First-principles data

| Crystal | System | Theory | Remark | ΔEB(O 1s, initial state) with respect to the pristine-film O average [eV] | Initial-state contribution to the O 1s binding energy shift, referenced to the same atom with no defect present [eV] |
|---|---|---|---|---|---|
| Ga-Zn-O in the amorphous phase (Ga:Zn at. ratio 1:5) | O atom (bonded to 4 Zn; 3.01 Å from the defect) at an O vacancy (charge 0; the missing O was bonded to 1 Ga and 3 Zn; nearest metals Zn at 1.3 Å, Zn at 1.6 Å, Zn at 1.8 Å, Ga at 2.3 Å and Zn at 3.3 Å) | DFT (r2SCAN) | not checked against measurements; a learned potential made the glass; with the core hole its sign may differ | 0.32 | 0.00 |
| Ga₂O₃ (amorphous) | O atom (neighbours Ga at 1.86 Å (which has 4 O), Ga at 1.89 Å (5 O), Ga at 1.98 Å (4 O); 2.69 Å from the defect) at interstitial H (charge -1; as H on metal; nearest metals Ga at 1.6 Å, Ga at 2.3 Å, Ga at 2.6 Å, Ga at 2.7 Å and Ga at 3.1 Å) | DFT (r2SCAN) | not checked against measurements; a learned potential made the glass; usually not the lowest form at this charge; includes a lasting rearrangement of the glass; without the cell's charged background, about 0.2 eV higher per unit of positive charge; with the core hole its sign may differ | 0.40 | -0.51 |
| In-Ga-O in the amorphous phase (In:Ga at. ratio 3:1) | O atom (bonded to 3 In and 1 Ga; 2.37 Å from the defect) at an O vacancy holding one H (charge +1; as H on metal; the missing O was bonded to 3 In and 1 Ga; nearest metals In at 2.0 Å, In at 2.2 Å, In at 2.3 Å, Ga at 2.9 Å and In at 3.7 Å) | DFT (r2SCAN) | not checked against measurements; a learned potential made the glass; without the cell's charged background, about 0.2 eV higher per unit of positive charge; with the core hole its sign may differ | 0.14 | -0.48 |
| InGaZnO₄ (amorphous) | O atom (bonded to 1 Ga and 3 Zn; 2.67 Å from the defect) at an O vacancy holding two H (charge +2; as one H on metal and a hydroxyl; the missing O was bonded to 3 In and 1 Zn; nearest metals In at 1.8 Å, Zn at 2.0 Å, In at 2.4 Å, In at 2.6 Å and Ga at 3.5 Å) | DFT (r2SCAN) | not checked against measurements; a learned potential made the glass; includes a lasting rearrangement of the glass; without the cell's charged background, about 0.2 eV higher per unit of positive charge; with the core hole its sign may differ | 0.98 | -0.02 |
| amorphous In-Ga-Zn oxide (In:Ga:Zn = 4:1:1) | O atom (bonded to 4 In; 2.95 Å from the defect) at an O vacancy holding one H (charge -1; as H on metal; the missing O was bonded to 3 In and 1 Zn; nearest metals Zn at 1.6 Å, In at 2.1 Å, In at 2.2 Å, In at 3.6 Å and In at 3.7 Å) | DFT (r2SCAN) | not checked against measurements; a learned potential made the glass; it may ionize in a larger cell; metals trap two of the electrons, and in HSE06 such forms are almost never as stable as charge +1; includes a lasting rearrangement of the glass; without the cell's charged background, about 0.2 eV higher per unit of positive charge; with the core hole its sign may differ | 0.15 | 0.10 |
| amorphous In-Ga oxide (In:Ga = 1:1) | O atom (bonded to 1 In and 2 Ga; 3.52 Å from the defect) at interstitial H (charge +1; as a hydroxyl; nearest metals In at 2.6 Å, Ga at 2.8 Å, In at 2.8 Å, Ga at 3.0 Å and Ga at 3.0 Å) | DFT (r2SCAN) | not checked against measurements; a learned potential made the glass; without the cell's charged background, about 0.2 eV higher per unit of positive charge; with the core hole its sign may differ | 0.26 | 0.44 |
| a-InGaZnO (In:Ga:Zn = 1:3:6) | O atom (bonded to 2 In and 1 Zn; 3.62 Å from the defect) at interstitial H (charge +1; as a hydroxyl; nearest metals Ga at 2.4 Å, Zn at 2.4 Å, Zn at 2.6 Å, Ga at 3.2 Å and Zn at 3.4 Å) | DFT (r2SCAN) | not checked against measurements; a learned potential made the glass; without the cell's charged background, about 0.2 eV higher per unit of positive charge; with the core hole its sign may differ | -0.15 | 0.06 |
| In-Zn-O in the amorphous phase (In:Zn at. ratio 2:1) | O atom (bonded to 2 In and 1 Zn; 3.46 Å from the defect) at interstitial H (charge -1; as a hydroxyl; nearest metals In at 2.3 Å, Zn at 2.3 Å, In at 2.4 Å, In at 2.5 Å and In at 2.9 Å) | DFT (r2SCAN) | not checked against measurements; a learned potential made the glass; it may ionize in a larger cell; metals trap two of the electrons, and in HSE06 such forms are almost never as stable as charge +1; includes a lasting rearrangement of the glass; without the cell's charged background, about 0.2 eV higher per unit of positive charge; with the core hole its sign may differ | -1.13 | -0.43 |
| In₂O₃ (amorphous) | O atom (bonded to 3 In; 3.28 Å from the defect) at an O vacancy (charge +2; the missing O was bonded to 3 In; nearest metals In at 2.4 Å, In at 2.6 Å, In at 2.8 Å, In at 3.8 Å and In at 3.9 Å) | DFT (r2SCAN) | not checked against measurements; a learned potential made the glass; without the cell's charged background, about 0.2 eV higher per unit of positive charge; with the core hole its sign may differ | -0.11 | -0.06 |
| a-InGaZnO (In:Ga:Zn = 2:1:2) | O atom (bonded to 3 In and 1 Zn; 2.68 Å from the defect) at an O vacancy holding two H (charge 0; as two H on metals; the missing O was bonded to 3 In and 1 Ga; nearest metals Ga at 1.9 Å, In at 2.3 Å, In at 2.6 Å, In at 2.6 Å and Ga at 3.3 Å) | DFT (r2SCAN) | not checked against measurements; a learned potential made the glass; with the core hole its sign may differ | 0.15 | -0.01 |
| amorphous In-Ga oxide (In:Ga = 1:2) | O atom (bonded to 1 In and 3 Ga; 3.95 Å from the defect) at interstitial H (charge -1; as a hydroxyl; nearest metals Ga at 2.5 Å, In at 2.6 Å, Ga at 2.7 Å, In at 2.7 Å and In at 3.5 Å) | DFT (r2SCAN) | not checked against measurements; a learned potential made the glass; metals trap two of the electrons, and in HSE06 such forms are almost never as stable as charge +1; includes a lasting rearrangement of the glass; without the cell's charged background, about 0.2 eV higher per unit of positive charge; with the core hole its sign may differ | -0.06 | -0.08 |
| amorphous In-Ga-Zn oxide (In:Ga:Zn = 3:1:1) | O atom (bonded to 1 In and 2 Ga; 3.01 Å from the defect) at interstitial H (charge +1; as a hydroxyl; nearest metals Ga at 2.4 Å, Zn at 2.7 Å, Zn at 2.8 Å, Zn at 2.9 Å and Ga at 3.0 Å) | DFT (r2SCAN) | not checked against measurements; a learned potential made the glass; without the cell's charged background, about 0.2 eV higher per unit of positive charge; with the core hole its sign may differ | 0.57 | 0.13 |